Computed values

amorphous In-Ga-Zn-O (In:Ga:Zn = 3:2:1), In atom (neighbours O at 2.12, 2.12, 2.14, 2.14 and 2.16 Å; nearest metal Zn at 3.07 Å; 2.2 Å from the defect) at an O vacancy (charge +2; the missing O was bonded to 2 In and 1 Ga; nearest metals In at 2.2 Å, Ga at 2.3 Å, In at 2.6 Å, In at 3.0 Å and Ga at 3.4 Å) by r2SCAN ΔSCF (remark: not checked against measurements; a learned potential made the glass; without the cell's charged background, about 0.2 eV higher per unit of positive charge) → In 3d BE shift vs. mean In BE of the defect-free film 0.33 eV
cubic indium sesquioxide, O–O defect pair (O_i–O_i), charge -2, atom: In with 7 O at 2.14 to 2.27 Å, 2.1 Å from the defect by HSE06 ΔSCF on r2SCAN geometries (remark: such values missed their lab check, which had only other elements) → In 3d binding energy shift with respect to the corresponding site in the pristine bulk -0.44 eV, ΔEB(In 3d) relative to the perfect-crystal In site average -0.43 eV
amorphous In-Ga-Zn oxide (In:Ga:Zn = 3:1:1), In atom (with a share of the trapped electrons; neighbours O at 2.13, 2.18 and 2.34 Å; nearest metal Zn at 2.61 Å; 2.87 Å from the defect) at interstitial H (charge -1; as a hydroxyl; nearest metals In at 2.7 Å, In at 2.8 Å, In at 2.9 Å, Ga at 2.9 Å and Zn at 3.1 Å) by r2SCAN ΔSCF (remark: not checked against measurements; a learned potential made the glass; it may ionize in a larger cell; metals trap two of the electrons, and in HSE06 such forms are almost never as stable as charge +1; includes a lasting rearrangement of the glass; without the cell's charged background, about 0.2 eV higher per unit of positive charge) → In 3d BE shift vs. mean In BE of the defect-free film -0.62 eV
low-density amorphous InGaZnO4 (5.24 g/cm³), In atom (neighbours O at 2.06, 2.07, 2.09 and 2.36 Å; H at 1.78 Å; nearest metal Zn at 2.97 Å; 1.78 Å from the defect) at an O vacancy holding two H (charge 0; as two H on metals; the missing O was bonded to 2 In and 2 Zn; nearest metals In at 1.9 Å, In at 2.2 Å, Zn at 2.3 Å, Zn at 2.3 Å and Ga at 3.4 Å) by LAK ΔSCF on r2SCAN geometries (remark: not checked against measurements; a learned potential made the glass) → In 3d BE shift vs. mean In BE of the defect-free film -0.03 eV
indium gallium oxide (amorphous, 1 In per 1 Ga), In atom (with a share of the trapped electrons; neighbours O at 2.07, 2.21, 2.31 and 2.58 Å; nearest metal Ga at 2.70 Å; 2.06 Å from the defect) at an O vacancy holding one H (charge -1; as H on metal; the missing O was bonded to 4 In; nearest metals In at 2.1 Å, In at 2.3 Å, In at 2.3 Å, In at 2.6 Å and Ga at 3.1 Å) by LAK ΔSCF on r2SCAN geometries (remark: not checked against measurements; a learned potential made the glass; it may ionize in a larger cell; metals trap two of the electrons, and in HSE06 such forms are almost never as stable as charge +1; without the cell's charged background, about 0.2 eV higher per unit of positive charge) → In 3d BE shift vs. mean In BE of the defect-free film -1.10 eV
amorphous In-Ga-Zn-O (In:Ga:Zn = 2:2:1), In atom (with a share of the trapped electrons; neighbours O at 2.17, 2.18, 2.23, 2.27 and 2.60 Å; nearest metal Ga at 2.61 Å; 3.3 Å from the defect) at interstitial H (charge -1; as a hydroxyl; nearest metals Ga at 2.3 Å, In at 2.6 Å, In at 2.7 Å, Ga at 2.7 Å and In at 2.9 Å) by r2SCAN ΔSCF (remark: not checked against measurements; a learned potential made the glass; the structure isn't a minimum in HSE06; metals trap two of the electrons, and in HSE06 such forms are almost never as stable as charge +1; without the cell's charged background, about 0.2 eV higher per unit of positive charge) → In 3d BE shift vs. mean In BE of the defect-free film -0.44 eV
amorphous In-Ga-Zn-O (In:Ga:Zn = 4:2:3), In atom (with a share of the trapped electrons; neighbours O at 2.13, 2.13 and 2.26 Å; nearest metal In at 2.81 Å; 1.49 Å from the defect) at an O vacancy (charge 0; the missing O was bonded to 3 In; nearest metals In at 1.5 Å, In at 2.1 Å, In at 2.5 Å, Zn at 2.8 Å and Zn at 3.3 Å) by r2SCAN ΔSCF (remark: not checked against measurements; a learned potential made the glass) → In 3d BE shift vs. mean In BE of the defect-free film 0.03 eV
amorphous In-Ga-Zn-O (In:Ga:Zn = 2:1:1), In atom (neighbours O at 2.12, 2.14, 2.15, 2.19 and 2.35 Å; H at 1.75 Å; nearest metal Ga at 2.97 Å; 1.75 Å from the defect) at interstitial H (charge -1; as H on metal; nearest metals In at 1.8 Å, In at 1.9 Å, Ga at 2.8 Å, In at 3.4 Å and Ga at 3.5 Å) by LAK ΔSCF on r2SCAN geometries (remark: not checked against measurements; a learned potential made the glass; usually not the lowest form at this charge; without the cell's charged background, about 0.2 eV higher per unit of positive charge) → In 3d BE shift vs. mean In BE of the defect-free film -0.26 eV
amorphous In-Ga-Zn-O (In:Ga:Zn = 4:1:1), In atom (with a share of the trapped electrons; neighbours O at 2.12, 2.17, 2.17, 2.33 and 2.47 Å; nearest metal In at 3.16 Å; 2.07 Å from the defect) at an O vacancy (charge 0; the missing O was bonded to 3 In and 1 Zn; nearest metals In at 1.7 Å, In at 2.1 Å, Zn at 2.3 Å, In at 2.4 Å and Zn at 3.3 Å) by LAK ΔSCF on r2SCAN geometries (remark: not checked against measurements; a learned potential made the glass; it may ionize in a larger cell) → In 3d BE shift vs. mean In BE of the defect-free film -0.06 eV
a-Al2O3 on a-In3GaZn2O8, In atom (bonded to 5 O at 2.05 to 2.20 Å; 3.5 Å from the defect's centre; 6.6 Å into the amorphous In3GaZn2O8 from the interface) at an O vacancy with added 2 H (charge +4; 5.7 Å into the amorphous In3GaZn2O8 from the interface) in a stack by HSE06 ΔSCF (remark: atoms' shifts narrowly missed their lab check; one small model of the interface; includes a wider rearrangement of the stack; the passivant doesn't stay bonded at the defect; the defect has rebonded away from its first site) → In 3d BE shift (reference: mean peak position inside the amorphous In3GaZn2O8, defect absent) 1.30 eV
indium gallium oxide (amorphous, 3 In per 1 Ga), In atom (neighbours O at 2.19, 2.21, 2.21, 2.22 and 2.23 Å; H at 1.78 Å; nearest metal In at 3.11 Å; 1.78 Å from the defect) at an O vacancy holding one H (charge -1; as H on metal; the missing O was bonded to 3 In and 1 Ga; nearest metals Ga at 1.3 Å, In at 1.7 Å, In at 2.6 Å, In at 2.6 Å and In at 3.7 Å) by LAK ΔSCF on r2SCAN geometries (remark: not checked against measurements; a learned potential made the glass; metals trap two of the electrons, and in HSE06 such forms are almost never as stable as charge +1; without the cell's charged background, about 0.2 eV higher per unit of positive charge) → In 3d BE shift vs. mean In BE of the defect-free film -0.04 eV
rutile tin(IV) oxide, In–H defect pair (In_Sn–H_i), charge 0, atom: In with 6 O at 2.09 to 2.29 Å, part of the defect by r2SCAN ΔSCF (remark: such values missed their lab check, which had only other elements) → ΔEB(In 3d) relative to In_Sn (q = -1) 0.65 eV, initial-state In 3d binding-energy shift with respect to the In_Sn defect with charge -1 0.66 eV, core-hole screening contribution to the In 3d binding-energy shift with respect to substitutional In_Sn with charge -1 -0.01 eV